Computed values

Formula & System & Method & Remark & Energy of the conduction valley at K relative to the valley between Γ and K (undoped host) [eV] & Change on doping in the energy of the conduction valley at K relative to the valley between Γ and K [eV] \\
\hline
2H-MoS$_{2}$ (P63/mmc) substitutionally doped with niobium to 3.7×10²⁰ cm⁻³ (2% of the molybdenum sites) & bulk layered host at its undoped r2SCAN+rVV10 lattice constants, regularly spaced neutral dopants, without spin-orbit effects & TASK on r²SCAN+rVV10 geometries & not checked against measurements & -0.072 & 0.009 \\